The band of the Ge-Si stretch of Si bonded to three Cl and Ge (mixed with the skeletal bend at Si bonded to three Cl and Ge; symmetric Si-Cl stretch of Cl bonded to Si; one mode per cell) at the reacting site after the step SiCl2(g) + Cl* → SiCl3* (at a surface Ge atom next to Si) on Cl-passivated Si(001)-2×1 (2.4 nm² supercell) was studied in r2SCAN+rVV10 (remark: the product may have lower forms), where its mean length of the bonds involved in the stretch equals 2.391 Å, its interatomic force constant along the bond axis, from the Cartesian Hessian equals 8.3 eV/Å² and its proportion of the band due to the named motion equals 41 %.
Within GGA-PBEsol, the band of the antisymmetric N-H stretch of NH2 bonded to Si (4 modes per cell) at the reacting site after the step N-H* + HfCl4 → N-HfCl3* + HCl on (101)-oriented alpha-cristobalite SiO2 with 4.9 surface NH2 sites per nm² (1.6 nm² supercell) (remark: one of several forms of this termination; the product may have lower forms) is found to have a mean length of the bonds involved in the stretch of 1.023 Å.